DFT results

Compound, Symmetry, Functional, Theoretical band-gap energy [eV]
magnesium cadmium zinc sulfide MgCdZn2S4, I-4, G0W0 with spin-orbit coupling, 3.7